Within AFQMC, the beryllium copper gallium sulfide Be2CuGaS4 in I-42m, tetragonal is found to have a cohesive energy of 4.210 eV per atom. LiMgGaO3 in Imm2 was studied in AFQMC, where its cohesive energy equals 4.884 eV per atom. potassium metaborate (KBO2) in I-42d, tetragonal was studied in AFQMC, where its cohesive energy equals 5.385 eV per atom. bismuth telluride iodide (BiTeI) in P3m1, trigonal was studied in AFQMC, where its cohesive energy equals 2.516 eV per atom. Within AFQMC, the sodium lithium zinc selenide NaLiZnSe2 in Cm, monoclinic is found to have a cohesive energy of 3.060 eV per atom. LiNCO in Cmcm was studied in AFQMC, where its cohesive energy equals 4.458 eV per atom. Within AFQMC, zinc-blende GaP in F-43m is found to have a cohesive energy of 3.759 eV per atom. As measured, it has a cohesive energy of 697 kJ/mol (heats of formation). Within AFQMC, tin(IV) sulfide (SnS2) in I-42d, tetragonal is found to have a cohesive energy of 3.577 eV per atom. Experimentally, SnS2 (P-3m1) has a cohesive energy of 3.49 eV per atom (heats of formation). Sr2GaO3H in I4mm was studied in AFQMC, where its cohesive energy equals 4.637 eV per atom. KLi2PO3S in Cm, monoclinic was studied in AFQMC, where its cohesive energy equals 4.539 eV per atom. SiSeS in P2/m was studied in AFQMC, where its cohesive energy equals 3.982 eV per atom. KHBr2 in I4/mcm, tetragonal was studied in AFQMC, where its cohesive energy equals 2.663 eV per atom.